Computed values

Task: estimate the DD-RSH-CAM result for the point defect Sr_W in 2H-WSe2 (remark: this charge state isn't settled).
Answer: distance from the Sr atom to its nearest neighbour, Se (charge -3) 2.77 Å and displacement of the Sr atom from the lattice site (charge -3) 0.01 Å